DFT results

As measured, HfN (Fm-3m) has a density of 14 g/cm³. Within DFT (PBE), hexagonal hafnium nitride in No. 194 is found to have a cell length a of 3.156 Å, a lattice constant c of 5.446 Å, a crystal density of 13.61 g/cm^3, an average distance from each atom to its closest neighbor of 2.274 Å and a min. internuclear distance of 2.274 Å.
An In-on-Cd substitution (4-fold site) in rhombohedral Sc2CdO4 in No. 160 (1/4 substitution) was studied in DFT (PBEsol), where its cell length a equals 6.314 Å, its lattice constant c equals 16.20 Å, its average bond length at the dopant site (4 nearest neighbors) equals 2.146 Å and its volume change per atom equals 0.982 %.
Within DFT (PBEsol), orthorhombic CsGeBrI2 in No. 25 is found to have a cell length a of 5.815 Å, a cell parameter along the b axis of 8.074 Å and a lattice constant c of 8.187 Å.
Within r2SCAN meta-GGA, a vanadium-on-Ta substitution (6-fold site) in hexagonal NbTa2N3 in No. 190 (x_V = 8.33%) is found to have a cell length a of 5.203 Å, a lattice constant c of 5.800 Å, an average bond length at the dopant site (6 nearest neighbors) of 2.141 Å and a volume change per atom of -0.919 %.
As measured, Ca2Si (Pnma) has a density of 2.12 g/cm³ (X-ray density). Within DFT (PBE), antifluorite dicalcium silicide is found to have a cell length a of 7.170 Å, a crystal density of 1.951 g/cm^3, an average distance from each atom to its closest neighbor of 3.105 Å and a Ca–neighbour distance averaged over the 4 closest atoms of 3.105 Å.
Within rev-vdW-DF2, monoclinic Sn4SSe2Te in No. 6 is found to have a cell length a of 4.586 Å, a cell parameter along the b axis of 4.210 Å, a lattice constant c of 11.70 Å, a crystal density of 5.827 g/cm^3, an average distance from each atom to its closest neighbor of 2.763 Å and a conventional-cell β of 90.42 degrees.
Within PBE+D3(BJ), an As-on-Te substitution (site 1 of 4) in trigonal ordered In0.25Ga0.75Te in No. 156 (x_As = 25%) is found to have a cell length a of 4.096 Å, a lattice constant c of 15.84 Å, an average bond length at the dopant site (3 nearest neighbors) of 2.471 Å and a volume change per atom of -7.588 %.
Within DFT (PBE), an In-on-Ge substitution (site 1 of 2) in monoclinic Ge2SiN4 in No. 9 (1/8 substitution) is found to have a cell length a of 6.920 Å, a cell parameter along the b axis of 9.583 Å, a lattice constant c of 5.878 Å, an average bond length at the dopant site (4 nearest neighbors) of 2.094 Å and a volume change per atom of 3.237 %.
A Li-on-Pd substitution (9-fold site) in trigonal AlPdY in No. 157 (1/9 substitution) was studied in DFT (PBEsol), where its cell length a equals 7.028 Å, its lattice constant c equals 4.098 Å, its average bond length at the dopant site (9 nearest neighbors) equals 2.931 Å and its volume change per atom equals 0.719 %.
Within DFT (PBE), Sb substituting for Sn in CaB2SnO6 in R-3 (1 in 4) is found to have a cell length a of 4.933 Å, a lattice constant c of 16.43 Å, an average bond length at the dopant site (6 nearest neighbors) of 2.158 Å and a volume change per atom of 1.099 %.
Ta2VC3 in I4/mmm was studied in DFT (PBE), where its cell length a equals 3.108 Å and its lattice constant c equals 13.23 Å.
Within DFT (PBEsol), monoclinic Mo5Ti in No. 10 is found to have a cell length a of 2.735 Å, a cell parameter along the b axis of 4.410 Å, a lattice constant c of 7.616 Å, a crystal density of 9.539 g/cm^3, an average distance from each atom to its closest neighbor of 2.683 Å and a conventional-cell β of 90.39 degrees.